According to r2SCAN+rVV10, amorphous Sn–Ge–Se (12 at.% Sn, 16 at.% Ge and 72 at.% Se) (remark: a learned potential made the glass) has a harmonic heat capacity (100 K) of 0.210 J/(g K), a harmonic heat capacity (150 K) of 0.250 J/(g K), a harmonic heat capacity (200 K) of 0.269 J/(g K), a harmonic heat capacity (250 K) of 0.280 J/(g K), a harmonic heat capacity (300 K) of 0.286 J/(g K) and a harmonic heat capacity (400 K) of 0.293 J/(g K).

At the r2SCAN+rVV10 level, amorphous BBaSiOx (B:Ba:Si = 66:17:17) (remark: a learned potential made the glass) shows a harmonic heat capacity (100 K) of 0.256 J/(g K), a harmonic heat capacity (150 K) of 0.359 J/(g K), a harmonic heat capacity (200 K) of 0.449 J/(g K), a harmonic heat capacity (250 K) of 0.529 J/(g K), a harmonic heat capacity (300 K) of 0.598 J/(g K) and a harmonic heat capacity (400 K) of 0.710 J/(g K).

At the r2SCAN+rVV10 level, amorphous Ge–Te–Se (40 at.% Ge, 45 at.% Te and 15 at.% Se) (remark: a learned potential made the glass) shows a harmonic heat capacity (500 K) of 0.250 J/(g K) and a harmonic heat capacity (600 K) of 0.251 J/(g K).

According to r2SCAN+rVV10, amorphous In–Se–S (8 at.% In, 61 at.% Se and 31 at.% S) (remark: a learned potential made the glass) has a harmonic heat capacity (500 K) of 0.361 J/(g K) and a harmonic heat capacity (600 K) of 0.364 J/(g K).

According to r2SCAN+rVV10, amorphous SnGaWOx (Sn:Ga:W = 63:27:10) (remark: a learned potential made the glass) has a harmonic heat capacity (500 K) of 0.456 J/(g K) and a harmonic heat capacity (600 K) of 0.473 J/(g K).

At the r2SCAN+rVV10 level, amorphous SiBN (atomic ratio Si:B:N = 46:5:49, density 2.811 g/cm³) (remark: a learned potential made the glass) shows a harmonic heat capacity (100 K) of 0.175 J/(g K), a harmonic heat capacity (150 K) of 0.335 J/(g K), a harmonic heat capacity (200 K) of 0.482 J/(g K), a harmonic heat capacity (250 K) of 0.609 J/(g K), a harmonic heat capacity (300 K) of 0.715 J/(g K) and a harmonic heat capacity (400 K) of 0.870 J/(g K).

At the r2SCAN+rVV10 level, amorphous SiBLiOx (Si:B:Li = 50:25:25) (remark: a learned potential made the glass) shows a harmonic heat capacity (100 K) of 0.315 J/(g K), a harmonic heat capacity (150 K) of 0.491 J/(g K), a harmonic heat capacity (200 K) of 0.641 J/(g K), a harmonic heat capacity (250 K) of 0.766 J/(g K), a harmonic heat capacity (300 K) of 0.871 J/(g K) and a harmonic heat capacity (400 K) of 1.03 J/(g K).

According to r2SCAN+rVV10, amorphous Te–Se (79 at.% Te and 21 at.% Se) (remark: a learned potential made the glass) has a harmonic heat capacity (500 K) of 0.211 J/(g K) and a harmonic heat capacity (600 K) of 0.211 J/(g K).

According to r2SCAN+rVV10, amorphous TaHfOx (Ta:Hf = 67:33) (remark: a learned potential made the glass) has a harmonic heat capacity (100 K) of 0.123 J/(g K), a harmonic heat capacity (150 K) of 0.180 J/(g K), a harmonic heat capacity (200 K) of 0.225 J/(g K), a harmonic heat capacity (250 K) of 0.258 J/(g K), a harmonic heat capacity (300 K) of 0.284 J/(g K) and a harmonic heat capacity (400 K) of 0.317 J/(g K).

At the r2SCAN+rVV10 level, amorphous SnAlInOx (Sn:Al:In = 45:28:27) (remark: a learned potential made the glass) shows a harmonic heat capacity (500 K) of 0.501 J/(g K) and a harmonic heat capacity (600 K) of 0.519 J/(g K).

At the r2SCAN+rVV10 level, amorphous Si-B-Ca-O-N (cation ratio Si:B:Ca = 78:14:8, N/(N+O) = 0.78) (remark: a learned potential made the glass) shows a harmonic heat capacity (500 K) of 0.972 J/(g K) and a harmonic heat capacity (600 K) of 1.05 J/(g K).

At the r2SCAN+rVV10 level, amorphous In75Zn25 oxide (remark: a learned potential made the glass) shows a harmonic heat capacity (500 K) of 0.436 J/(g K) and a harmonic heat capacity (600 K) of 0.447 J/(g K).

According to r2SCAN+rVV10, amorphous ZrHfLaTiOx (Zr:Hf:La:Ti = 35:25:25:15) (remark: a learned potential made the glass) has a harmonic heat capacity (500 K) of 0.435 J/(g K) and a harmonic heat capacity (600 K) of 0.448 J/(g K).

According to r2SCAN meta-GGA, amorphous Co–Zr (88 at.% Co and 12 at.% Zr) (remark: a learned potential made the glass) has a harmonic heat capacity (100 K) of 0.230 J/(g K), a harmonic heat capacity (150 K) of 0.303 J/(g K), a harmonic heat capacity (200 K) of 0.339 J/(g K), a harmonic heat capacity (250 K) of 0.358 J/(g K), a harmonic heat capacity (300 K) of 0.369 J/(g K) and a harmonic heat capacity (400 K) of 0.381 J/(g K).

According to r2SCAN+rVV10, amorphous LaTaAlOx (La:Ta:Al = 44:31:25) (remark: a learned potential made the glass) has a harmonic heat capacity (100 K) of 0.155 J/(g K), a harmonic heat capacity (150 K) of 0.224 J/(g K), a harmonic heat capacity (200 K) of 0.277 J/(g K), a harmonic heat capacity (250 K) of 0.317 J/(g K), a harmonic heat capacity (300 K) of 0.347 J/(g K) and a harmonic heat capacity (400 K) of 0.386 J/(g K).

According to r2SCAN+rVV10, an amorphous solid of 81.5% SiO2, 18.5% Na2O by moles (remark: a learned potential made the glass) has a harmonic heat capacity (500 K) of 1.00 J/(g K) and a harmonic heat capacity (600 K) of 1.06 J/(g K).

According to r2SCAN+rVV10, amorphous In19Ge13Se68 (remark: a learned potential made the glass) has a harmonic heat capacity (500 K) of 0.288 J/(g K) and a harmonic heat capacity (600 K) of 0.290 J/(g K).

At the r2SCAN+rVV10 level, amorphous As–Sb–Te–Se (17 at.% As, 27 at.% Sb, 50 at.% Te and 6 at.% Se) (remark: a learned potential made the glass) shows a harmonic heat capacity (500 K) of 0.216 J/(g K) and a harmonic heat capacity (600 K) of 0.217 J/(g K).

At the r2SCAN+rVV10 level, amorphous bismuth aluminum tellurium oxide (Bi/(Bi+Al+Te) = 0.13, Al/(Bi+Al+Te) = 0.08) (remark: a learned potential made the glass) shows a harmonic heat capacity (100 K) of 0.176 J/(g K), a harmonic heat capacity (150 K) of 0.241 J/(g K), a harmonic heat capacity (200 K) of 0.290 J/(g K), a harmonic heat capacity (250 K) of 0.326 J/(g K), a harmonic heat capacity (300 K) of 0.352 J/(g K) and a harmonic heat capacity (400 K) of 0.387 J/(g K).

At the r2SCAN+rVV10 level, amorphous HfAlOx (Hf:Al = 52:48) (remark: a learned potential made the glass) shows a harmonic heat capacity (100 K) of 0.132 J/(g K), a harmonic heat capacity (150 K) of 0.209 J/(g K), a harmonic heat capacity (200 K) of 0.274 J/(g K), a harmonic heat capacity (250 K) of 0.325 J/(g K), a harmonic heat capacity (300 K) of 0.364 J/(g K) and a harmonic heat capacity (400 K) of 0.416 J/(g K).

According to r2SCAN+rVV10, amorphous Ge–As–Se (23 at.% Ge, 17 at.% As and 60 at.% Se) (remark: a learned potential made the glass) has a harmonic heat capacity (500 K) of 0.318 J/(g K) and a harmonic heat capacity (600 K) of 0.320 J/(g K).

According to r2SCAN+rVV10, amorphous Sb20Te43Se37 (remark: a learned potential made the glass) has a harmonic heat capacity (500 K) of 0.228 J/(g K) and a harmonic heat capacity (600 K) of 0.228 J/(g K).

According to r2SCAN+rVV10, amorphous Ge23In5Te72 (remark: a learned potential made the glass) has a harmonic heat capacity (100 K) of 0.176 J/(g K), a harmonic heat capacity (150 K) of 0.196 J/(g K), a harmonic heat capacity (200 K) of 0.205 J/(g K), a harmonic heat capacity (250 K) of 0.210 J/(g K), a harmonic heat capacity (300 K) of 0.212 J/(g K) and a harmonic heat capacity (400 K) of 0.215 J/(g K).

At the r2SCAN+rVV10 level, amorphous Zr-Mg-La-O-N (cation ratio Zr:Mg:La = 57:29:14, N/(N+O) = 0.5) (remark: a learned potential made the glass) shows a harmonic heat capacity (100 K) of 0.180 J/(g K), a harmonic heat capacity (150 K) of 0.279 J/(g K), a harmonic heat capacity (200 K) of 0.356 J/(g K), a harmonic heat capacity (250 K) of 0.412 J/(g K), a harmonic heat capacity (300 K) of 0.451 J/(g K) and a harmonic heat capacity (400 K) of 0.501 J/(g K).